* Ge2TiCl8 (space group C2/m): r²SCAN+rVV10 reciprocal of the direction-averaged inverse hole effective mass 0.634 m_0
* orthorhombic Li₂TiO₃ (space group Imm2): GGA-PBEsol reciprocal of the direction-averaged inverse hole effective mass 1.399 m_0, Hill-averaged shear modulus GH 86.20 GPa, E_Hill 206.9 GPa, Poisson's ratio (Hill) 0.200, polycrystalline P-wave velocity 8.052 km s⁻¹